* Ca$_2$Au$_2$In$_3$ (C2/m, monoclinic): DFT (r2SCAN) bare conduction-electron plasma energy E$_p$ 5.18 eV, minimum unscreened ħω_p over polarizations 4.27 eV, lowest plasmon energy 10.80 eV, plasmonic quality factor −ε$_1$/ε$_2$ at 633 nm 0.78, solar absorptance of an opaque sample 31 %, visible light transmittance of a 10 nm film 29 %
* Ba2PtZn6Al (R-3m): DFT (r2SCAN) bare conduction-electron plasma energy E$_p$ 2.91 eV, lowest plasmon energy 10.61 eV, plasmonic quality factor −ε$_1$/ε$_2$ at 633 nm 0.30, solar absorptance of an opaque sample 39 %, visible light transmittance of a 10 nm film 26 %, width of the hyperbolic region 0.00 eV
* Ru$_5$GaAl$_6$ (Immm, orthorhombic): DFT (r2SCAN) bare conduction-electron plasma energy E$_p$ 3.45 eV, minimum unscreened ħω_p over polarizations 2.64 eV, lowest plasmon energy 22.53 eV, solar absorptance of an opaque sample 47 %, visible light transmittance of a 10 nm film 26 %, width of the hyperbolic region 0.00 eV
* YTiRu$_2$ (P4/mmm, tetragonal): DFT (r2SCAN) bare conduction-electron plasma energy E$_p$ 5.71 eV, minimum unscreened ħω_p over polarizations 5.49 eV, lowest plasmon energy 11.36 eV, solar absorptance of an opaque sample 43 %, visible light transmittance of a 10 nm film 16 %, width of the hyperbolic region 0.00 eV
* LaYRhGe (Amm2, orthorhombic): DFT (r2SCAN) bare conduction-electron plasma energy E$_p$ 2.82 eV, minimum unscreened ħω_p over polarizations 2.32 eV, lowest plasmon energy 12.36 eV, solar absorptance of an opaque sample 51 %, visible light transmittance of a 10 nm film 27 %, width of the hyperbolic region 0.00 eV
* Cs$_2$CdF$_5$ (P4/mmm, tetragonal): DFT (r2SCAN) bare conduction-electron plasma energy E$_p$ 0.68 eV, minimum unscreened ħω_p over polarizations 0.46 eV, lowest plasmon energy 0.66 eV, interband absorption onset energy 8.01 eV, above-plasmon transparency window width 7.35 eV, solar absorptance of an opaque sample 85 %
* Zr$_2$NbIr (P4/mmm, tetragonal): DFT (r2SCAN) bare conduction-electron plasma energy E$_p$ 5.86 eV, minimum unscreened ħω_p over polarizations 5.76 eV, lowest plasmon energy 12.71 eV, plasmonic quality factor −ε$_1$/ε$_2$ at 633 nm 0.27, solar absorptance of an opaque sample 33 %, visible light transmittance of a 10 nm film 19 %
* Ca$_2$AgIn$_5$ (Cmcm, orthorhombic): DFT (r2SCAN) bare conduction-electron plasma energy E$_p$ 3.58 eV, minimum unscreened ħω_p over polarizations 2.41 eV, lowest plasmon energy 10.81 eV, plasmonic quality factor −ε$_1$/ε$_2$ at 633 nm 0.36, solar absorptance of an opaque sample 35 %, visible light transmittance of a 10 nm film 17 %
* ZrRh (Pm$\bar{3}$m, cubic): DFT (r2SCAN) bare conduction-electron plasma energy E$_p$ 6.95 eV, lowest plasmon energy 11.36 eV, plasmonic quality factor −ε$_1$/ε$_2$ at 633 nm 0.24, solar absorptance of an opaque sample 39 %, visible light transmittance of a 10 nm film 45 %, mean ε2 over 800–2500 nm (interband only, no Drude term) 20
* SmFe4P12 (Im-3): DFT (r2SCAN) bare conduction-electron plasma energy E$_p$ 1.57 eV, lowest plasmon energy 21.18 eV, solar absorptance of an opaque sample 57 %, visible light transmittance of a 10 nm film 24 %, mean ε2 over 800–2500 nm (interband only, no Drude term) 4.5
* ZrVRu (Imma, orthorhombic): DFT (r2SCAN) bare conduction-electron plasma energy E$_p$ 4.00 eV, minimum unscreened ħω_p over polarizations 3.78 eV, lowest plasmon energy 10.34 eV, solar absorptance of an opaque sample 37 %, visible light transmittance of a 10 nm film 13 %, width of the hyperbolic region 0.00 eV
* Sc2WNi9 (P4/mmm): DFT (r2SCAN) bare conduction-electron plasma energy E$_p$ 1.94 eV, minimum unscreened ħω_p over polarizations 1.14 eV, lowest plasmon energy 14.97 eV, solar absorptance of an opaque sample 38 %, visible light transmittance of a 10 nm film 10 %, width of the hyperbolic region 0.00 eV
* Mg14NiCu (Amm2): DFT (r2SCAN) bare conduction-electron plasma energy E$_p$ 5.59 eV, minimum unscreened ħω_p over polarizations 5.34 eV, lowest plasmon energy 11.20 eV, plasmonic quality factor −ε$_1$/ε$_2$ at 633 nm 1.8, solar absorptance of an opaque sample 17 %, visible light transmittance of a 10 nm film 19 %
* LaPdAuSn$_2$ (P2$_1$/m, monoclinic): DFT (r2SCAN) bare conduction-electron plasma energy E$_p$ 4.92 eV, minimum unscreened ħω_p over polarizations 4.02 eV, lowest plasmon energy 11.78 eV, plasmonic quality factor −ε$_1$/ε$_2$ at 633 nm 0.13, solar absorptance of an opaque sample 42 %, visible light transmittance of a 10 nm film 31 %
* NbCuZnIn (Pmmm): DFT (r2SCAN) bare conduction-electron plasma energy E$_p$ 4.18 eV, minimum unscreened ħω_p over polarizations 3.96 eV, lowest plasmon energy 14.14 eV, solar absorptance of an opaque sample 52 %, visible light transmittance of a 10 nm film 32 %, width of the hyperbolic region 0.00 eV
* CuAuGa$_2$ (Imm2, orthorhombic): DFT (r2SCAN) bare conduction-electron plasma energy E$_p$ 5.98 eV, minimum unscreened ħω_p over polarizations 5.49 eV, lowest plasmon energy 13.95 eV, plasmonic quality factor −ε$_1$/ε$_2$ at 633 nm 0.26, solar absorptance of an opaque sample 32 %, visible light transmittance of a 10 nm film 12 %
* Ba$_2$Pd$_4$In$_3$Sb (P$\bar{4}$m2, tetragonal): DFT (r2SCAN) bare conduction-electron plasma energy E$_p$ 3.79 eV, minimum unscreened ħω_p over polarizations 2.24 eV, lowest plasmon energy 10.27 eV, plasmonic quality factor −ε$_1$/ε$_2$ at 633 nm 1.1, solar absorptance of an opaque sample 36 %, visible light transmittance of a 10 nm film 43 %
* BaSc2Pd9 (R-3m): DFT (r2SCAN) bare conduction-electron plasma energy E$_p$ 2.94 eV, minimum unscreened ħω_p over polarizations 2.16 eV, lowest plasmon energy 8.49 eV, plasmonic quality factor −ε$_1$/ε$_2$ at 633 nm 0.23, solar absorptance of an opaque sample 40 %, visible light transmittance of a 10 nm film 23 %
* La$_2$ZrAu$_3$Al$_4$ (P$\bar{4}$m2, tetragonal): DFT (r2SCAN) bare conduction-electron plasma energy E$_p$ 3.13 eV, minimum unscreened ħω_p over polarizations 1.71 eV, lowest plasmon energy 13.43 eV, plasmonic quality factor −ε$_1$/ε$_2$ at 633 nm 0.27, solar absorptance of an opaque sample 41 %, visible light transmittance of a 10 nm film 29 %
* Pt$_9$ZnAl$_2$ (P4/mmm, tetragonal): DFT (r2SCAN) bare conduction-electron plasma energy E$_p$ 5.35 eV, minimum unscreened ħω_p over polarizations 5.10 eV, lowest plasmon energy 21.33 eV, solar absorptance of an opaque sample 38 %, visible light transmittance of a 10 nm film 11 %, width of the hyperbolic region 0.00 eV
* Cu$_3$NiO$_6$ (Cmmm, orthorhombic): r2SCAN+U bare conduction-electron plasma energy E$_p$ 2.20 eV, minimum unscreened ħω_p over polarizations 1.46 eV, interband absorption onset energy 0.38 eV, solar absorptance of an opaque sample 55 %, visible light transmittance of a 10 nm film 34 %, width of the hyperbolic region 0.33 eV
* Mg$_5$IrPd$_4$ (P4/mmm, tetragonal): DFT (r2SCAN) bare conduction-electron plasma energy E$_p$ 5.49 eV, minimum unscreened ħω_p over polarizations 5.05 eV, lowest plasmon energy 15.18 eV, plasmonic quality factor −ε$_1$/ε$_2$ at 633 nm 0.91, solar absorptance of an opaque sample 30 %, visible light transmittance of a 10 nm film 36 %
* Pd$_9$Ga$_2$Bi (P4/mmm, tetragonal): DFT (r2SCAN) bare conduction-electron plasma energy E$_p$ 3.13 eV, minimum unscreened ħω_p over polarizations 3.07 eV, plasmonic quality factor −ε$_1$/ε$_2$ at 633 nm 0.25, solar absorptance of an opaque sample 36 %, visible light transmittance of a 10 nm film 14 %, width of the hyperbolic region 0.00 eV
* La$_2$YIn$_9$ (P4/mmm, tetragonal): DFT (r2SCAN) bare conduction-electron plasma energy E$_p$ 5.33 eV, lowest plasmon energy 11.90 eV, plasmonic quality factor −ε$_1$/ε$_2$ at 633 nm 0.76, solar absorptance of an opaque sample 28 %, visible light transmittance of a 10 nm film 19 %, width of the hyperbolic region 0.00 eV